{"compound": "Ru(0001), with a quarter layer of O in hcp hollows (2×2)", "system": "S atom (bonded to 2 H, and to Ru of the surface) of intact adsorbed H2S, coverage 0.99 per nm²", "method": "PBEsol ΔSCF on r²SCAN+rVV10 geometries", "S 2p3/2 XPS peak position on a Fermi-referenced binding-energy scale calibrated with one measured line [eV]": 163.69}